{"compound": "YNi2Ga", "space_group": "P63/mmc", "method": "MACE-MPA-0 (machine-learned potential)", "shear modulus (Hill average) [GPa]": 45.26, "Young's modulus (Hill average) [GPa]": 115.5, "elastic constant C11 [GPa]": 171.9, "elastic constant C12 [GPa]": 77.43, "elastic constant C13 [GPa]": 46.99, "elastic constant C33 [GPa]": 113.0}
{"compound": "Cd1 Ga6 In2 Sr3 Zn3", "space_group": "C2", "method": "PET-MAD-S 1.6 (machine-learned potential)", "shear modulus (Hill average) [GPa]": 33.56, "Young's modulus (Hill average) [GPa]": 82.80, "highest zone-centre vibration of the computed cell [cm⁻¹]": 219.0, "energy of mixing from SrZnInGa2 and SrZnCdGa2 in the Imm2 structure [meV/atom]": -1.913, "Poisson's ratio (Hill average)": 0.234, "longitudinal speed of sound in a polycrystal [km/s]": 3.962}
{"compound": "Mn1 Nb1 Ru1 Ti1", "space_group": "F-43m", "method": "PET-OMat-S (machine-learned potential)", "shear modulus (Hill average) [GPa]": 95.81, "Young's modulus (Hill average) [GPa]": 249.0, "elastic constant C11 [GPa]": 386.8, "elastic constant C12 [GPa]": 117.1, "elastic constant C44 [GPa]": 76.01, "Poisson's ratio (Hill average)": 0.299}
{"compound": "CdZn2STe2", "space_group": "Imm2", "method": "Stillinger-Weber (force field)", "shear modulus (Hill average) [GPa]": 25.33, "Young's modulus (Hill average) [GPa]": 66.61, "Poisson's ratio (Hill average)": 0.315, "longitudinal speed of sound in a polycrystal [km/s]": 4.156, "transverse speed of sound in a polycrystal [km/s]": 2.160, "elastic Debye temperature [K]": 239.8}
{"compound": "C3 Mo2 W4", "space_group": "Cm", "method": "MACE-MPA-0 (machine-learned potential)", "shear modulus (Hill average) [GPa]": 132.8, "Young's modulus (Hill average) [GPa]": 354.7, "Poisson's ratio (Hill average)": 0.336, "longitudinal speed of sound in a polycrystal [km/s]": 6.187, "transverse speed of sound in a polycrystal [km/s]": 3.076, "elastic Debye temperature [K]": 440.9}
{"compound": "A-type Lu2O3", "space_group": "P-3m1", "method": "PBEsol", "shear modulus (Hill average) [GPa]": 48.23, "Young's modulus (Hill average) [GPa]": 131.7, "elastic constant C11 [GPa]": 273.1, "elastic constant C12 [GPa]": 158.2, "elastic constant C13 [GPa]": 110.9, "elastic constant C33 [GPa]": 199.7, "measured": "Lu2O3 (Ia-3): Young's modulus 178 GPa (ceramic); Lu2O3 (Mn2O3 type, Ia-3): shear modulus 69.31 GPa (polycrystal, 293 K, 96% dense, resonance)"}
{"compound": "Mg2 Pd3 Sb1", "space_group": "P-3m1", "method": "PET-MAD-S 1.6 (machine-learned potential)", "shear modulus (Hill average) [GPa]": 28.91, "Young's modulus (Hill average) [GPa]": 78.94, "elastic constant C11 [GPa]": 156.8, "elastic constant C12 [GPa]": 71.55, "elastic constant C13 [GPa]": 61.22, "elastic constant C33 [GPa]": 177.7}
{"compound": "Rb2CdNiF6", "space_group": "Fm-3m", "method": "HSE06", "remark": "not the ground state", "shear modulus (Hill average) [GPa]": 32.64, "Young's modulus (Hill average) [GPa]": 84.60, "elastic constant C11 [GPa]": 124.2, "elastic constant C12 [GPa]": 41.50, "elastic constant C44 [GPa]": 27.84, "largest spin moment on one atom [μB]": 1.803}
{"compound": "Ag1 Ca2", "space_group": "Pnma", "method": "PET-OMAD-S (machine-learned potential)", "shear modulus (Hill average) [GPa]": 12.17, "Young's modulus (Hill average) [GPa]": 31.44, "Poisson's ratio (Hill average)": 0.291, "longitudinal speed of sound in a polycrystal [km/s]": 3.558, "transverse speed of sound in a polycrystal [km/s]": 1.930, "elastic Debye temperature [K]": 202.3}
{"compound": "Au1 Y3 Zn2", "space_group": "P-3m1", "method": "PET-OMat-S (machine-learned potential)", "shear modulus (Hill average) [GPa]": 31.63, "Young's modulus (Hill average) [GPa]": 81.88, "elastic constant C11 [GPa]": 113.0, "elastic constant C12 [GPa]": 46.48, "elastic constant C13 [GPa]": 40.69, "elastic constant C33 [GPa]": 115.1}
{"compound": "Ag1 Cu5", "space_group": "P4/mmm", "method": "SevenNet-0 (machine-learned potential)", "shear modulus (Hill average) [GPa]": 34.38, "Young's modulus (Hill average) [GPa]": 94.70, "elastic constant C11 [GPa]": 179.7, "elastic constant C12 [GPa]": 92.03, "elastic constant C13 [GPa]": 117.6, "elastic constant C33 [GPa]": 143.7}
{"compound": "Be1 Te2 Zn1", "space_group": "I-42d", "method": "PET-OMAD-S+D3(BJ) (machine-learned potential)", "shear modulus (Hill average) [GPa]": 32.50, "Young's modulus (Hill average) [GPa]": 82.41, "elastic constant C11 [GPa]": 88.93, "elastic constant C12 [GPa]": 45.37, "elastic constant C13 [GPa]": 44.45, "elastic constant C33 [GPa]": 85.95}
{"compound": "Se2 Te3 Zn5", "space_group": "Imm2", "method": "SevenNet-l3i5 (machine-learned potential)", "shear modulus (Hill average) [GPa]": 20.24, "Young's modulus (Hill average) [GPa]": 53.40, "Poisson's ratio (Hill average)": 0.319, "longitudinal speed of sound in a polycrystal [km/s]": 3.785, "transverse speed of sound in a polycrystal [km/s]": 1.952, "elastic Debye temperature [K]": 216.6}
{"compound": "Cl6 Ge1 Tl1 V1", "space_group": "P312", "method": "PBEsol", "shear modulus (Hill average) [GPa]": 7.62, "Young's modulus (Hill average) [GPa]": 20.34, "elastic constant C11 [GPa]": 41.07, "elastic constant C12 [GPa]": 24.92}
{"compound": "As3 Cl3 S1 Se2", "space_group": "R3", "method": "MACE-MPA-0+D3(BJ) (machine-learned potential)", "shear modulus (Hill average) [GPa]": 6.91, "Young's modulus (Hill average) [GPa]": 18.52, "highest zone-centre vibration of the computed cell [cm⁻¹]": 288.9, "energy of mixing from AsSeCl and AsSCl in the P3m1 structure [meV/atom]": -2.054, "Poisson's ratio (Hill average)": 0.340}
{"compound": "Ir1 Lu1 O12 Sc5", "space_group": "P1", "method": "PBEsol", "shear modulus (Hill average) [GPa]": 74.45, "Young's modulus (Hill average) [GPa]": 194.9, "highest zone-centre vibration of the computed cell [cm⁻¹]": 736.1, "largest spin moment on one atom [μB]": 1.249, "energy of mixing from Sc6IrO12 and Lu6IrO12 in the R-3 structure [meV/atom]": 2.902, "Poisson's ratio (Hill average)": 0.309}
{"compound": "Cl6 Cr1 Rb1 V1", "space_group": "P312", "method": "MACE-MPA-0 (machine-learned potential)", "shear modulus (Hill average) [GPa]": 8.06, "Young's modulus (Hill average) [GPa]": 20.61, "elastic constant C11 [GPa]": 41.23, "elastic constant C12 [GPa]": 14.50, "elastic constant C13 [GPa]": 7.78, "elastic constant C33 [GPa]": 15.51}
{"compound": "Co1 Cu2 Ni3", "space_group": "P-3m1", "method": "EAM (force field)", "shear modulus (Hill average) [GPa]": 74.97, "Young's modulus (Hill average) [GPa]": 193.9, "elastic constant C11 [GPa]": 282.5, "elastic constant C12 [GPa]": 106.8, "elastic constant C13 [GPa]": 81.92, "elastic constant C33 [GPa]": 299.2}
{"compound": "La2Yb2Se5S", "space_group": "Cm", "method": "r²SCAN", "shear modulus (Hill average) [GPa]": 30.17, "Young's modulus (Hill average) [GPa]": 78.97, "energy of mixing from LaYbS3 and LaYbSe3 in the Cmcm structure [meV/atom]": 13.46, "Poisson's ratio (Hill average)": 0.309, "longitudinal speed of sound in a polycrystal [km/s]": 4.057, "transverse speed of sound in a polycrystal [km/s]": 2.134}
{"compound": "In5AlP2As4", "space_group": "P3m1", "method": "PBEsol", "shear modulus (Hill average) [GPa]": 28.43, "Young's modulus (Hill average) [GPa]": 73.76, "elastic constant C11 [GPa]": 101.2, "elastic constant C12 [GPa]": 45.39, "elastic constant C13 [GPa]": 33.23}
{"compound": "V2CoNiSi2", "space_group": "R-3m", "method": "PET-OMat-S (machine-learned potential)", "remark": "doubtful: it relaxed to a cell whose proportions differ from the given one's by over 8%", "shear modulus (Hill average) [GPa]": 52.52, "Young's modulus (Hill average) [GPa]": 142.3, "elastic constant C11 [GPa]": 217.3, "elastic constant C12 [GPa]": 142.4, "elastic constant C13 [GPa]": 130.2, "elastic constant C33 [GPa]": 229.1}
{"compound": "Ag5 Al7 Sr1", "space_group": "Imm2", "method": "PET-MAD-S 1.6 (machine-learned potential)", "shear modulus (Hill average) [GPa]": 40.39, "Young's modulus (Hill average) [GPa]": 103.9, "Poisson's ratio (Hill average)": 0.287}
{"compound": "Mg2ZnCdS4", "space_group": "Cm", "method": "PET-OMat-S (machine-learned potential)", "shear modulus (Hill average) [GPa]": 21.28, "Young's modulus (Hill average) [GPa]": 56.76, "highest zone-centre vibration of the computed cell [cm⁻¹]": 342.7, "Poisson's ratio (Hill average)": 0.333, "longitudinal speed of sound in a polycrystal [km/s]": 5.168, "transverse speed of sound in a polycrystal [km/s]": 2.583}
{"compound": "Be1 Mg1 Te3 Zn1", "space_group": "P3m1", "method": "MACE-MPA-0 (machine-learned potential)", "shear modulus (Hill average) [GPa]": 19.68, "Young's modulus (Hill average) [GPa]": 52.29, "elastic constant C11 [GPa]": 79.87, "elastic constant C12 [GPa]": 34.64, "elastic constant C13 [GPa]": 31.84, "elastic constant C33 [GPa]": 102.7}
{"compound": "C1 Cr1 Fe2 Sn1", "space_group": "P4/mmm", "method": "MACE-MPA-0 (machine-learned potential)", "shear modulus (Hill average) [GPa]": 86.26, "Young's modulus (Hill average) [GPa]": 218.6, "elastic constant C11 [GPa]": 320.8, "elastic constant C12 [GPa]": 115.2, "elastic constant C13 [GPa]": 71.85, "elastic constant C33 [GPa]": 264.9}
{"compound": "C2 Nb1 Ta1", "space_group": "R3m", "method": "PET-OMat-S (machine-learned potential)", "shear modulus (Hill average) [GPa]": 167.3, "Young's modulus (Hill average) [GPa]": 423.3, "elastic constant C11 [GPa]": 512.2, "elastic constant C12 [GPa]": 176.8, "elastic constant C13 [GPa]": 212.3, "elastic constant C33 [GPa]": 475.8}
{"compound": "Ge1 P4 Pd2 Si5", "space_group": "P1", "method": "PET-MAD-S 1.6 (machine-learned potential)", "shear modulus (Hill average) [GPa]": 61.15, "Young's modulus (Hill average) [GPa]": 153.3, "highest zone-centre vibration of the computed cell [cm⁻¹]": 480.1, "energy of mixing from PdSi3P2 and PdGe3P2 in the P1 structure [meV/atom]": 10.98, "Poisson's ratio (Hill average)": 0.254, "longitudinal speed of sound in a polycrystal [km/s]": 6.515}
{"compound": "Ir8 Nb1", "space_group": "I4/mmm", "method": "MACE-MPA-0 (machine-learned potential)", "shear modulus (Hill average) [GPa]": 194.2, "Young's modulus (Hill average) [GPa]": 497.4, "elastic constant C11 [GPa]": 651.9, "elastic constant C12 [GPa]": 213.3, "elastic constant C13 [GPa]": 272.2, "elastic constant C33 [GPa]": 581.0}
{"compound": "Rb2CaZn2Se3S", "space_group": "Cm", "method": "HSE06", "shear modulus (Hill average) [GPa]": 15.79, "Young's modulus (Hill average) [GPa]": 39.39, "energy of mixing from Rb2CaZn2Se4 and Rb2CaZn2S4 in the C2/m structure [meV/atom]": 9.521, "Poisson's ratio (Hill average)": 0.248, "longitudinal speed of sound in a polycrystal [km/s]": 3.413, "transverse speed of sound in a polycrystal [km/s]": 1.976}
{"compound": "Al1 As2 Ba4 In1 Sn2", "space_group": "Pm", "method": "r²SCAN", "shear modulus (Hill average) [GPa]": 16.04, "Young's modulus (Hill average) [GPa]": 40.43, "energy of mixing from Ba2AlSnAs and Ba2InSnAs in the P21/m structure [meV/atom]": 3.116, "Poisson's ratio (Hill average)": 0.261, "longitudinal speed of sound in a polycrystal [km/s]": 3.216, "transverse speed of sound in a polycrystal [km/s]": 1.830}
{"compound": "Ni3Pt5Pd6Al2", "space_group": "C2", "method": "EAM (force field)", "shear modulus (Hill average) [GPa]": 60.60, "Young's modulus (Hill average) [GPa]": 166.3, "highest zone-centre vibration of the computed cell [cm⁻¹]": 309.8, "energy of mixing from Pt4Pd3Al and Ni4Pd3Al in the I4/mmm structure [meV/atom]": -25.45, "Poisson's ratio (Hill average)": 0.372, "longitudinal speed of sound in a polycrystal [km/s]": 4.690}
{"compound": "Cd1 Cu2 Se3 Sn1 Te1", "space_group": "Cm", "method": "PBEsol", "shear modulus (Hill average) [GPa]": 20.69, "Young's modulus (Hill average) [GPa]": 55.59, "Poisson's ratio (Hill average)": 0.343}